Calculated properties

At the DFT-r2SCAN level, Ba$_2$Br$_2$HgO$_2$ (C2/m) (+2.4% axial strain in the [001] direction) shows a unit cell dimension a of 12.15 angstrom, a b lattice parameter of 4.270 angstrom, a cell parameter along the c axis of 8.592 angstrom, a mass density of 5.878 g/cm^3, a ⟨d$_{NN}$⟩ of 2.586 angstrom and a d$_{min}$(Ba–first shell) of 2.586 angstrom.